Crystal	Symmetry	System	Method	Remark	Result
ordered PbSe₀.₅Te₀.₅	P4/mmm	-	AM05	doubtful: it includes the strain energy of another functional's geometry	ΔE relative to the Imma configuration 13.23 meV per atom
NaBaP	F4̄3m	-	LDA	-	m_e* 0.23 m0
PdAgZnAl	P-43m	-	BEEF-vdW	-	density of states within about 0.4 eV of the Fermi energy 0.282 states/eV per atom
Ca₂RhAlO₆	C2/m	-	TPSS	doubtful: it includes the strain energy of another functional's geometry	heat of formation -2.25 eV/atom
SnGeBi₄Se₈	-	two-dimensional structure	r²SCAN	doubtful	E_vac − E_VBM 5.74 eV
CsKS	Pnma	lattice fixed to that of RbKS	PBEsol	-	Θ_D (elastic) 185.7 K
IFCl₂	P1̄	-	rVV10	-	volume 26.0 Å³ per atom
Zr₈SiC₃	R3̄m	-	SevenNet-l3i5 (machine-learned potential)	-	lowest zone-center optical phonon frequency (negative if imaginary) 108.7 cm⁻¹
La₆As₃PSe₂	C2/m	-	HSE06	-	heat of formation -2.00 eV/atom
HfPtNi4	F-43m	-	rSCAN	-	density of states within about 0.2 eV of the Fermi energy 0.906 states/eV per atom
BaCe₄Y₄	I4/mmm	-	r²SCAN	-	heat of formation 0.22 eV/atom
SnPdTe₃Se	P3m1	(0001) plane strained biaxially by +0.75%	r²SCAN	-	out-of-plane strain normal to (0001) -1.214 %